Calculated properties

crystal; space group; case; method; remark; result
rhenium; P6_3/mmc, No. 194; F interstitial (F_i), ground-state configuration, F adjacent to 4 Re; DFT (r2SCAN); rough, from a coarse k-mesh; defect relaxation volume 12.0 Å3
zirconium disilicide; Cmcm, No. 63; C49 structure with c < a < b, stretched along [100], all other stresses fully relaxed; DFT (PBEsol); past the first instability in r2SCAN; true tensile stress at 25% strain 21.3 GPa
indium zinc oxide (amorphous, 1 In per 5 Zn); -; "O atom (of a hydroxyl; neighbours Zn at 1.99 Å (which has 4 O), Zn at 2.04 Å (4 O), Zn at 2.07 Å (5 O); H at 0.999 Å; 1.0 Å from the defect) at interstitial H (charge +1; as a hydroxyl; nearest metals Zn at 2.3 Å, Zn at 2.4 Å, Zn at 2.6 Å, Zn at 2.7 Å and Zn at 2.8 Å)"; LAK ΔSCF on r2SCAN geometries; "a learned potential made the glass; includes a lasting rearrangement of the glass; without the cell's charged background, about 0.2 eV higher per unit of positive charge"; O 1s chemical shift in binding energy, referenced to the average of all O sites in the defect-free film 1.01 eV
aluminium nitride; -; Li-Li pair (LiAl–LiAl), charge -1, spin 1/2, about C1 symmetry, nucleus: Li with 4 N at 1.88 to 2.03 Å, part of the defect, 1.95 Å from the atom with the most spin; hybrid DFT (HSE06); the ground state is unsure; "a_iso(⁷Li) -5.15 MHz; anisotropic ⁷Li hyperfine constant b (A∥ = a + 2b) -2.45 MHz; quadrupole coupling constant χ(⁷Li) 0.39 MHz; EFG asymmetry parameter η 0.80; atomic spin population (Voronoi partitioning) 0.044 electrons; local p-channel spin population (PAW-sphere projection) 0.004 electrons"
La atom dissolved interstitially in amorphous La2Si2O7; -; EF = (E_VBM + E_CBM)/2; HSE06 on r2SCAN geometries; "not checked against measurements; a learned potential made the glass"; preferred charge state 3 e
interstitial O in amorphous In-Zn oxide (In:Zn = 1:2); -; Fermi level at the conduction band minimum, against ½O2; DD-PBE0; "a learned potential made the glass; not checked against measurements, and a related check on crystals missed"; SD of E_form over sites (charge state -2) 0.38 eV
rutile titania; -; Tc substituting for Ti (TcTi), charge +2, spin 1/2, about C2 symmetry, nucleus: O with 3 Ti at 1.87 to 2.00 Å, 4.6 Å from the atom with the most spin, mean of 4 alike; r2SCAN on HSE06 geometries; in a test radical the isotropic part was over 25% off the all-electron value; "¹⁷O A_iso -1.02 MHz; ¹⁷O dipolar hyperfine coupling T (A∥ = a_iso + 2T) -0.42 MHz"
C; Fd-3m; Cd on C's site, charge 0, spin 1, about C3v symmetry, nucleus: C with 3 C at 1.49 Å and 1 Cd at 1.89 Å, 3.15 Å from the atom with the most spin; hybrid DFT (HSE06); -; "carbon-13 contact hyperfine coupling -4.30 MHz; b(¹³C) (where A∥ = a + 2b) -0.72 MHz; atomic spin population (Voronoi partitioning) 0.000 electrons; net s-electron spin within the atom's projector augmented-wave sphere -0.001 electrons; local p-channel spin population (PAW-sphere projection) -0.003 electrons"
Ge(100)-(2×1)-H with H–Ge–Ge–H dimers, after uptake of 18.8 O per nm²; -; removal of one surface atom as Ge(g), A = 1.28 nm² per surface cell; r2SCAN+rVV10; "not checked against measurements; a rebuilt layer, which a real surface needn't reach; an upper bound"; energy required for removal at the least strongly held site found, any ligands being taken from the surface 5.53 eV
reaction 5 Ni(dmap)2(g) + 3 AlI3(g) → Ni5Al3(s) + 5 Hdmap(g) + 5 CH3N(CH3)CH2C(CH3)O(g) + 9/2 I2(g); -; Hdmap: 1-dimethylamino-2-propanol, dmap: 1-dimethylamino-2-propoxide; CCSD(T) with measured sublimation enthalpies and rev-vdW-DF2's formation energy of the solid; -; ΔH_rxn(298 K) 8.33 eV
ordered Hf0.5Zr0.5O2; Pc, No. 7; Si-vacancy pair (SiHf–VHf), polar orthorhombic phase, Hf and Zr in alternate (001) planes, charge -4, C1 symmetry, local vibrational mode: the 3rd highest of 3, mainly a stretch of O-Si; HSE06 at r2SCAN's lattice; "its lab check passed, but had no case like this; may lie within the host's longitudinal optical band"; vibrational frequency in the harmonic approximation 844 cm⁻¹
bare WC(0001), ending in W; -; ordered monolayer of the thiol C10H5F17S (R-SH → RS* + ½ H2, R = 1H,1H,2H,2H-perfluorodecyl), 2.28 molecules/nm², 1 per cell; BEEF-vdW on rev-vdW-DF2 geometries; "this kind of calculation missed its lab check; such changes were mostly too negative"; WF shift vs. uncoated substrate -0.78 eV